Simulation summary

According to rMS-RPBEl, a neutral vacant tungsten site (next to 3 C and 3 N) in WTiCN (P3, No. 143) (36-atom supercell, referenced to the pure elements) (remark: doubtful: it includes the strain energy of another functional's geometry) has an energy of formation of 6.0 eV.
At the r2SCAN level, the (110) surface of Ta3Mo3C4 (P4mm) (8.8 Å film) shows an average nearest-neighbour interatomic distance of 2.091 Å, a height difference between the highest and lowest nuclei in the film of 6.881 Å and a closest atom–atom distance of 1.987 Å.
According to PBEsol, the (10-10) surface plane of CoIr (P-3m1, No. 164) (9.2 Å thick layer) has a magnetic moment of 0.9 Bohr magnetons per atom.
At the PBEsol+DMFT level, a free-standing 2D crystal of RuAg2Br6 (R-3, No. 148) (1-layer-thick film) shows a largest screened d-shell local moment in the paramagnetic phase of 1.812 μB and a largest instantaneous d-shell magnetic moment of 2.193 μB.
According to r2SCAN, the (001) surface plane of Bi2In3Ca (C2/c, No. 15) (13.2 Å thick layer) has an average DOS within approximately ±0.2 eV of the Fermi level of 0.307 states/eV per atom.
At the r2SCAN level, the (100) surface of Nb2Ir2In (P4/mbm) (3.8 Å film) shows an average nearest-neighbour interatomic distance of 2.690 Å, a height difference between the highest and lowest nuclei in the film of 3.452 Å and a closest atom–atom distance of 2.636 Å.
According to TM, PbPoMnO6 (P312, No. 149) has a max. atomic spin moment ms of 2.618 μB.
According to HISS, ZnHg4CdS6 (Cm, No. 8) has a calculated direct band gap of 1.429 eV.
At the r2SCAN level, a scandium substitutional on hafnium (site 2 of 2) in VTa3Hf2C6 (P3m1, No. 156) (1 out of 8) (remark: doubtful) shows a substitutional energy of 0.2 eV.
At the HLE16 level, a sheet of AgC4N3 (Ima2) (1 layer) shows a calculated direct band gap of 4.023 eV.
At the mTASK level, the (11-20) surface plane of SnAlBaH (P3m1, No. 156) (4.6 Å thick layer) shows an EA of 2.3 eV.
According to optB88-vdW, the (110) surface plane of full-Heusler GaRu2V (4.2 Å thick layer) has an electron work function of 5.0 eV.
At the LDA level, CdPb3S4 (Pm-3m) shows an average DOS within approximately ±0.4 eV of the Fermi level of 0.116 states/eV per atom.
According to r2SCAN, a neutral Mn-on-Na antisite (site 3 of 3) in Na2MnSiSe4 (P-4) (32-atom cell) has a total magnetic moment per cell of 4.032 μB and a max. atomic spin moment ms of 4.440 μB.
At the HSE06+D3(BJ) level, ZrHf2S4Se2 (P1, No. 1) shows a calculated largest spacing between adjacent energy levels near the Fermi level of 1.244 eV and a calculated HOMO-LUMO gap of 1.244 eV.
According to PBEsol, Sr2Ag2TeSBr2 (Imma) (remark: doubtful: the cell and its end members may not have kept one structure) has an excess enthalpy over a mechanical mixture of P4/nmm SrAgTeBr and P4/nmm SrAgSBr of 6.383 meV per atom.
According to HISS, a platinum substitutional on gold in AuVTi2 (P4/mmm, No. 123) (1 out of 8) has an average DOS within approximately ±0.4 eV of the Fermi level of 0.724 states/eV per atom.
According to AM05, an antimony substitutional on sulfur in InScS2 (P6_3/mmc, No. 194) (1 out of 16) (remark: doubtful: it includes the strain energy of another functional's geometry) has a substitutional energy of 2.9 eV.
According to r2SCAN, a neutral As vacancy in Al2PAs (C2/m) (32-atom cell) has a mean outward NN displacement Δr around the defect of 0.096 Å and a maximum change in position of a host atom of 0.122 Å.
According to PBEsol, PtGeTe (P2_13, No. 198) has a calculated VBM–CBM gap of 0.3 eV.
At the SG4 level, a tin substitutional on indium (site 8 of 8) in GaIn4Mg2 (P1, No. 1) (1 out of 16) (remark: doubtful: it includes the strain energy of another functional's geometry) shows a substitutional energy of -0.1 eV.
According to r2SCAN, a thin (010)-oriented layer of ferrous pyrophosphate (approx. thickness 12 Å, Cr instead of the outermost Fe) has an E_vac − E_VBM of 4.0 eV.
At the PBEsol level, the (111) surface of Cs2UBr6 (Fm-3m) (6.4 Å film) shows a magnetic moment of 0.2 Bohr magnetons per atom.
According to HSE06, ordered Sc2S2.5Se0.5 (C2/m, No. 12) has a calculated largest spacing between adjacent energy levels near the Fermi level of 1.038 eV and a calculated HOMO-LUMO gap of 1.038 eV.
According to LDA, the (10-10) surface plane of BiSn3Te4 (R-3m, No. 166) (5.3 Å thick layer) has an average DOS within approximately ±0.2 eV of the Fermi level of 0.275 states/eV per atom.
At the r2SCAN+SOC level, the (001) surface plane of SnZr3 (Cmcm, No. 63) (10.3 Å thick layer) shows a calculated VBM–CBM gap of 0.0 eV. Measurements on bulk SnZr3 (A15, Pm-3n) find a band gap of 0 eV (a metal, no gap).
According to r2SCAN, Hf3ZrTa2W2Si4 (Pm) has an average DOS within approximately ±0.4 eV of the Fermi level of 0.249 states/eV per atom and an excess enthalpy over a mechanical mixture of Pmn21 Hf2TaWSi2 and Pmn21 Zr2TaWSi2 of 0.390 meV per atom.
At the vdW-DF2 level, the (001) surface plane of chromium tetraphosphide (C2/c, No. 15) (10.6 Å thick layer) shows an electron work function of 5.5 eV.
According to r2SCAN, neutral gallium on the sulfur site (site 1 of 2) in GaY4AsS2 (P2/m, No. 10) (32 atoms per supercell) has an average DOS within approximately ±0.4 eV of the Fermi level of 0.384 states/eV per atom.
At the HSE06 level, a thin (100)-oriented layer of ZnRuBaP (thickness t ≈ 8 Å (ordered-cell indices), Os substitution at the outermost Ru sites) shows an average DOS within approximately ±0.2 eV of the Fermi level of 0.338 states/eV per atom.
According to HSE06, the (101) surface plane of RuVNb4 (P4/mmm, No. 123) (9.0 Å thick layer) has a calculated VBM–CBM gap of 0.0 eV.
According to B3LYP, Se substituting for S (site 2 of 6) in Pb3Cd5S6Te2 (Cm) (1 in 12) has a calculated largest spacing between adjacent energy levels near the Fermi level of 1.974 eV and a calculated HOMO-LUMO gap of 1.974 eV.